Computed values

tetragonal intermetallic Na₄CdTl₃ in P4̄m2, tetragonal (-2% biaxial strain in the (100) plane) was studied in PET-OMAD-S (machine-learned potential), where its V/N equals 24.4 A^3/atom.
Within r2SCAN+D3(BJ), tetragonal zinc iodide ZnI₂ in P4₂/nmc, tetragonal is found to have a V/N of 36.1 A^3/atom.
hexagonal intermetallic SrCaMg₄ in P6₃mc, hexagonal (-1.5% biaxial strain in the (0001) plane) was studied in PET-OMat-S (machine-learned potential), where its V/N equals 29.0 A^3/atom.
monoclinic magnesium zinc oxide MgZn₇O₈ in Pm, monoclinic (-1.6% uniaxial strain along [010]) was studied in rigid-ion Morse (force field), where its V/N equals 11.6 A^3/atom.